Crystal & Symmetry & System & Method & Remark & Result \\
\hline
α-cristobalite SiO2(101) with 4.9 single silanols per nm² & - & band of the O-H stretch of weakly hydrogen-bonded OH bonded to Si (2 modes per cell) at the reacting site before the step O-SiMe3* + [AlMe2(OiPr)]2 → O-Al2Me3(OiPr)2* + SiMe4 (earlier: SiMe3(NMe2) binds at O-H and loses NMe2 as HNMe2), 1.6 nm² cell & r2SCAN+rVV10 & such values missed their lab check in r2SCAN+rVV10 & intensity-weighted ⟨ν̃_harm⟩ 3749 cm^-1; ω$_{harm}$ (D in place of H) 2731 cm^-1 \\
otherwise H-covered Si(110) & - & band of the symmetric C-H stretch of CH3 bonded to Si (one mode per cell) at the reacting site after the step SiH3CH3(g) → SiH2CH3* + H* (at two bonded surface atoms (bare Ge and bare Ge)), 1.3 nm² cell & DFT (PBEsol) & the product may have lower forms & vibrational frequency in the harmonic approximation 2952 cm^-1 \\
otherwise clean Si0.25Ge0.75(001)-2×1 & - & band of the bend of SiH bonded to two Ge and Si (mixed with the bend of SiH bonded to three Ge; the higher in wavenumber of 2 such; one mode per cell) at the reacting site before the step H* + H* → H2(g) (at neighbouring atoms of two dimers in one row (Si-H and Si-H)), 2.5 nm² cell & r2SCAN+rVV10 & - & vibrational frequency in the harmonic approximation 614 cm^-1; ω$_{harm}$ (D in place of H) 451 cm^-1 \\
cubic yttrium sesquioxide & - & O self-interstitial, charge +2, C1 symmetry, local vibrational mode: the 2nd highest of 2, an asymmetric O-O-O stretch & DFT (r2SCAN) & its lab check passed, but had no case like this & vibrational frequency in the harmonic approximation 665 cm^-1; ¹⁸O-labelled mode wavenumber in the harmonic approximation (label replacing the ¹⁶O of the defect) 650 cm^-1 \\
hydroxylated m-HfO$_2$($\bar{1}$11) with 2.3 terminal and 2.3 bridging OH groups per nm² & - & band of the Hf-O stretch of O bonded to Hf and Mo (mixed with the Hf-O stretch of OH bonded to three Hf; the lower in wavenumber of 2 such; one mode per cell) at the reacting site after the step O-H* + O-MoO2Cl* → (O)2MoO2* + HCl (earlier: MoO2Cl2 binds at O-H and loses Cl as HCl), simulation cell of 1.3 nm² & rev-vdW-DF2 & such values missed their lab check in r2SCAN+rVV10; other bonds also changed, which the equation doesn't show; the product may have lower forms; less sure, as it couples to atoms that were held & vibrational frequency in the harmonic approximation 436 cm^-1 \\
2H-MoS2 & P63/mmc & N on S's site, 2H polytype, at the measured lattice, charge -1, C3v symmetry, local vibrational mode: the 3rd highest of 3, mostly of atoms other than the defect's N, in a phonon gap & RPBE & its lab check passed, but had no case like this & vibrational frequency in the harmonic approximation 253 cm^-1 \\
otherwise H-saturated Ge(110) surface & - & band of the bend of GeH bonded to three Ge (4 modes per cell) beside the reacting site before the step B2H6(g) → BH3* + BH3(g) (at two bonded surface atoms (bare Ge and bare Ge)), simulation cell of 1.4 nm² & r2SCAN+rVV10 & - & intensity-weighted ⟨ν̃_harm⟩ 575 cm^-1; ω$_{harm}$ (D in place of H) 410 cm^-1 \\
wurtzite gallium mononitride & P6$_3$mc, #186 & Si–N defect pair ($\mathrm{Si_{Ga}}$–$\mathrm{N_{i}}$), charge +1, Cs symmetry, local vibrational mode: the highest of 11, mainly a stretch of N-N & PBEsol at r2SCAN's lattice & - & vibrational frequency in the harmonic approximation 1278 cm^-1 \\
a-Al$_2$O$_3$ (7.2 OH/nm²) & - & band of the O-H stretch of OH bonded to Al (the lower in wavenumber of 2 such; one mode per cell) at the reacting site before the step O-H* + HfCl4 → O-HfCl3* + HCl, simulation cell of 1.1 nm² & DFT (PBEsol) & such values missed their lab check in r2SCAN+rVV10; one small patch, and a learned potential made the glass; other bonds also changed, which the equation doesn't show & vibrational frequency in the harmonic approximation 3748 cm^-1 \\
clean Ru(0001) surface & - & band of the symmetric Ru-C stretch of CH3 bonded to three Ru (one mode per cell) at the reacting site before the step Me* + H* → CH4 (earlier: CH4 dissociates at a bond to H), simulation cell of 1.0 nm² & r2SCAN+rVV10 & such values missed their lab check in r2SCAN+rVV10 & vibrational frequency in the harmonic approximation 385 cm^-1; ω$_{harm}$ (D in place of H) 365 cm^-1 \\
clean Ir(111) surface & - & band of the in-plane vibration of H bonded to three Ir (the higher in wavenumber of 2 such; one mode per cell) at the reacting site before the step NMe2* + H* → HNMe2 (earlier: HNMe2 dissociates at a bond to H), simulation cell of 1.0 nm² & rev-vdW-DF2 & such values missed their lab check in r2SCAN+rVV10 & vibrational frequency in the harmonic approximation 707 cm^-1 \\
hydroxylated bixbyite In$_2$O$_3$(111) slab carrying 3.4 bridge-bonded OH per nm² & - & band of the symmetric Mo-O stretch of O bonded to In and Mo (one mode per cell) at the reacting site after the step O-H* + MoO2Cl2 → O-MoO2Cl* + HCl, simulation cell of 1.8 nm² & DFT (PBEsol) & such values missed their lab check in r2SCAN+rVV10; noisy force constants; the product may have lower forms & vibrational frequency in the harmonic approximation 948 cm^-1 \\
clean Mo(110) surface & - & band of the rock of CH3 bonded to three Mo (mixed with the Mo-C stretch of CH3 bonded to three Mo; the lower in wavenumber of 2 such; one mode per cell) at the reacting site after the step InMe3 → InMe2* + Me*, simulation cell of 1.1 nm² & DFT (PBEsol) & such values missed their lab check in r2SCAN+rVV10; the product may have lower forms & vibrational frequency in the harmonic approximation 444 cm^-1 \\
a-InGaZnO$_4$ (6.9 OH/nm²) & - & band of the bend of OH bonded to Ga and In (the 2nd highest in wavenumber of 4 such; one mode per cell) at the reacting site before the step O-H* + O-AlCl2* → (O)2AlCl* + HCl (earlier: AlCl3 monomer binds at O-H and loses Cl as HCl), simulation cell of 1.2 nm² & r2SCAN+rVV10 & such values missed their lab check in r2SCAN+rVV10; one small patch, and a learned potential made the glass; other bonds also changed, which the equation doesn't show & vibrational frequency in the harmonic approximation 972 cm^-1; ω$_{harm}$ (D in place of H) 735 cm^-1 \\
cubic diamond (carbon) & - & S–C defect pair ($\mathrm{S_{C}}$–$\mathrm{C_{i}}$), charge +2, C1 symmetry, local vibrational mode: the 3rd highest of 3 found about its light atoms, mostly of atoms other than the defect's C & DFT (r2SCAN) & - & vibrational frequency in the harmonic approximation 1502 cm^-1; ω$_{harm}$ (¹²C → ¹³C at the defect's C) 1498 cm^-1 \\
(110) surface of GaAs with one OH group bonded to each outermost gallium and one hydrogen atom to each outermost arsenic & - & band of the symmetric Si-C stretch of CH3 bonded to Si (one mode per cell) at the reacting site after the step O-H* + SiMe3(NMe2) → O-SiMe3* + HNMe2, simulation cell of 1.4 nm² & rev-vdW-DF2 & the product may have lower forms & vibrational frequency in the harmonic approximation 608 cm^-1 \\
clean Al(111) surface & - & band of the bend of CH bonded to two C and Ru (mixed with the C-C stretch of CH bonded to two C and Ru; the 4th highest in wavenumber of 6 such; 2 modes per cell) at the reacting site after the step RuCp2 → Ru(C5H5)* + C5H5*, simulation cell of 1.1 nm² & rev-vdW-DF2 & such values missed their lab check in r2SCAN+rVV10; the product may have lower forms & intensity-weighted ⟨ν̃_harm⟩ 983 cm^-1 \\
β-Si$_3$N$_4$(10$\bar{1}$0) surface terminated with 4.5 NH$_2$ and 4.5 NH per nm² & - & band of the antisymmetric C-H stretch of CH3 bonded to N (the 2nd highest in wavenumber of 3 such; 4 modes per cell) at the reacting site after the step N-H* + Hf(NMe2)4 → N-Hf(NMe2)3* + HNMe2, simulation cell of 1.3 nm² & r2SCAN+rVV10 & such values missed their lab check in r2SCAN+rVV10; the product may have lower forms & intensity-weighted ⟨ν̃_harm⟩ 2947 cm^-1; Morse estimate of the anharmonic vibrational wave number 2817 cm^-1; ω$_{harm}$ (D in place of H) 2181 cm^-1 \\
zinc-blende gallium monophosphide & - & vacancy–H defect pair ($\mathrm{v_{P}}$–$\mathrm{H_{i}}$), charge +2, C3v symmetry, local vibrational mode: the 2nd highest of 2, a bend or wag of H across its bond to Ga, 2-fold degenerate & PBEsol at r2SCAN's lattice & - & harmonic wavenumber for a supercell of 64 lattice sites with single-k-point sampling 479 cm^-1 \\
CuAu-I ordered In$_{0.5}$Ga$_{0.5}$As & - & Si–vacancy defect pair ($\mathrm{Si_{Ga}}$–$\mathrm{v_{In}}$), In and Ga in alternate (001) planes (the real alloy is mostly random), charge 0, C1 symmetry, local vibrational mode: the highest of 3 & DFT (r2SCAN) & a nearby empty level may soften the modes too much & vibrational frequency in the harmonic approximation 353 cm^-1; harmonic wavenumber for a supercell of 64 lattice sites with single-k-point sampling 359 cm^-1; harmonic vibrational frequency with silicon-30 substituted for the defect's silicon-28 atom 344 cm^-1 \\
zinc-blende InP & F-43m & O on P's site, charge 0, Td symmetry, local vibrational mode: the only one, 3-fold degenerate, in a phonon gap & DFT (r2SCAN) & its lab check passed, but had no case like this; may depend on the cell's size and k-points & vibrational frequency in the harmonic approximation 246 cm^-1; ¹⁸O-labelled mode wavenumber in the harmonic approximation (label replacing the ¹⁶O of the defect) 233 cm^-1 \\
α-quartz GeO2 & P3121 & P on Ge's site next to Y on Ge's site, charge 0, C1 symmetry, local vibrational mode: the 7th highest of 9, mostly of atoms other than the defect's P, in a phonon gap & DFT (r2SCAN) & its lab check passed, but had no case like this & vibrational frequency in the harmonic approximation 412 cm^-1 \\
clean Co(0001) surface & - & band of the skeletal bend at CH bonded to two C and Co (the higher in wavenumber of 2 such; 2 modes per cell) at the reacting site after the step aniline → NHPh* + H* (aniline dissociates at a bond to H), simulation cell of 0.8 nm² & rev-vdW-DF2 & such values missed their lab check in r2SCAN+rVV10; the product may have lower forms & intensity-weighted ⟨ν̃_harm⟩ 550 cm^-1 \\
(10$\bar{1}$0) surface of AlN with one OH group bonded to each outermost aluminum and one hydrogen atom to each outermost nitrogen & - & band of the Al-O stretch of OH bonded to Al (mixed with the bend of OH bonded to Al; 3 modes per cell) at the reacting site before the step O-H* + SiMe3(NMe2) → O-SiMe3* + HNMe2, simulation cell of 0.9 nm² & r2SCAN+rVV10 & - & intensity-weighted ⟨ν̃_harm⟩ 786 cm^-1; ω$_{harm}$ (D in place of H) 793 cm^-1 \\